Compound & Space group & System & Functional & Wavenumber below which vibrational modes carry 50% of the heat current [cm⁻¹] & Wavenumber below which vibrational modes carry 90% of the heat current [cm⁻¹] \\
\hline
Co2O(PO4) & C2/c & temperature: 600 K & r²SCAN+U & 85 & 280 \\
IrSF & R3m & at 300 K & r²SCAN+rVV10 & 58 & 125 \\
ZrMoO4 & C2/m & temperature: 600 K & r²SCAN+U & 98 & 267 \\
LiBa2ReN4 & P21/m & at 300 K & DFT-r2SCAN & 45 & 221 \\
Sr2FeAsO6 & Fm-3m & temperature: 300 K & r²SCAN+U & 110 & 260 \\
Cs3Ac3ThSe8 & R-3m & temperature: 300 K & r²SCAN+rVV10 & 27 & 78 \\
Sr3Ta2O8 & C2/c & at 300 K & DFT-r2SCAN & 43 & 115 \\
NiMnO2F2 & P2/c & at 600 K & r²SCAN+U & 100 & 259 \\
CsGdHgSe3 & Cmcm & temperature: 300 K & r²SCAN+rVV10 & 29 & 81 \\
SrZrSe3 & Pnma & at 600 K & r²SCAN+rVV10 & 49 & 152 \\
Sc2Se2S & C2/m & temperature: 600 K & DFT-r2SCAN & 56 & 146 \\
AgV2O6 & P-1 & temperature: 600 K & DFT-r2SCAN & 90 & 448 \\
AgHg2InTe4 & I-42m & temperature: 300 K & r²SCAN+rVV10 & 19 & 75 \\
sodium orthogermanate & P-1 & temperature: 600 K & DFT-r2SCAN & 62 & 178 \\
ordered Ga0.25Al0.75N & Pm & temperature: 300 K & DFT-r2SCAN & 108 & 311 \\
SmBi2O4Cl & P4/mmm & temperature: 300 K & DFT-r2SCAN & 60 & 298 \\
Bi2TeSe2 & R3m & at 300 K & r²SCAN+rVV10 & 26 & 85 \\
Ca2BiScO6 & P2_1/c & temperature: 600 K & DFT-r2SCAN & 58 & 232 \\
ordered Ba0.5Ca0.5Al2O4 & Imm2 & temperature: 300 K & DFT-r2SCAN & 70 & 391 \\
YBS3 & P2_1/c & temperature: 600 K & DFT-r2SCAN & 50 & 133 \\
21H-silicon carbide & - & temperature: 300 K & DFT-r2SCAN & 159 & 346 \\
beta-Ti2Se & - & temperature: 600 K & DFT-r2SCAN & 76 & 159 \\
stannite copper zinc silicon selenide & - & temperature: 600 K & DFT-r2SCAN & 30 & 75 \\
Ba4FeTi2O10 & Cmce & temperature: 300 K & r²SCAN+U & 52 & 332 \\
FeCo2B & Pnma & temperature: 600 K & DFT-r2SCAN & 98 & 210 \\
Ca2SiF8 & C2/m & temperature: 300 K & DFT-r2SCAN & 75 & 231 \\
Sr3PbF8 & I4/mmm & at 300 K & DFT-r2SCAN & 43 & 197 \\
La6Al2GeS14 & P3 & at 300 K & DFT-r2SCAN & 36 & 66 \\
Cs4Pa3O10 & I4/mmm & temperature: 600 K & DFT-r2SCAN & 62 & 297 \\
Y3AlO6 & Cmc2_1 & temperature: 300 K & DFT-r2SCAN & 70 & 203 \\
CuNi2(PO4)2 & P21/c & at 300 K & r²SCAN+U & 70 & 162 \\
AgNi(SO4)2 & P-1 & temperature: 300 K & r²SCAN+U & 40 & 181 \\